First-principles data

DFT-r2SCAN gives the F$_{i}$ defect in Hf1 O4 Zr1 (#4) (alloy with an ordered atomic arrangement) (remark: the guest may have taken a host atom's site) a d$_{min}$(F–Zr), q = +2 of 2.20 Å.